Formula, Space group, Functional, Lowest q = 0 optical phonon frequency ν_opt (minus sign if imaginary) [cm⁻¹]
YAlO3, R32, LDA, 120.6